Calculated properties

crystal	symmetry	case	theory	remark	result
Si2GeN4	P21/m	-2% uniaxial strain along [010]	PET-OMAD-S+D3(BJ) (machine-learned potential)	-	ΔE vs. the undeformed cell 5.980 meV/atom; σ_uniaxial (tensile > 0) -8.870 GPa
rhombohedral magnesium gallium phosphide (MgGa2P2)	R-3m	in the unit cell of MgGa2As2	MACE-MPA-0 (machine-learned potential)	without LO-TO splitting	highest optical phonon frequency at Γ 262 cm^-1